Computed values

crystal	theory	result
PrB$_6$ (111)/MoN (11$\bar{2}$0)	r2SCAN+rVV10	work of interfacial separation 2.75 J/m^2; shortest film–substrate distance 1.52 Å; CPD 0.00853 eV
MgS (100)/Li$_3$P (0001)	r2SCAN+rVV10	work of interfacial separation 0.616 J/m^2; shortest film–substrate distance 2.33 Å; dipole-induced potential shift at the interface 1.07 eV